First-principles data

Calculations on cubic In2PAs (F-43m) with DFT-PBEsol yield a cell volume per atom of 26.8 Å^3/atom.

With WC, we obtain for tetragonal TiNbO4 (I-4m2) a cell volume per atom of 12.2 Å^3/atom.